Crystal & Symmetry & Case & Functional & WF [eV] \\
\hline
iron germanide FeGe2 & C2/m, No. 12 & (001) surface plane, outermost layer Ge, subsurface Fe & r2SCAN & 4.8 \\
lithium copper silicide LiCu2Si & Fm-3m, No. 225 & (111) surface plane, outermost layer Cu, subsurface Si & r2SCAN & 4.4 \\
epsilon-Fe3Ge & - & (10-11) surface plane, outermost layer 2 Fe, subsurface FeGe & r2SCAN & 4.1 \\
Sc-Ni-Al compound Sc2NiAl8 & P4/mmm, No. 123 & (001) surface plane, outermost layer ScAl, subsurface 2 Al & r2SCAN & 3.7 \\
La-Pt-In compound LaPt2In7 & I4/mmm, No. 139 & (101) surface plane, outermost layer a half-occupied layer of In, subsurface In and In & r2SCAN & 4.2 \\
BaZnBi2 & I4/mmm & (103) surface, ending in Bi over Ba & r²SCAN+rVV10 & 3.6 \\
yttrium silicide Y3Si4 & Cmcm, No. 63 & (001) surface plane, outermost layer Y, subsurface Si & r2SCAN & 2.9 \\
half-Heusler MnAuSn & - & (111) surface plane, outermost layer Sn, subsurface Au & r2SCAN & 4.3 \\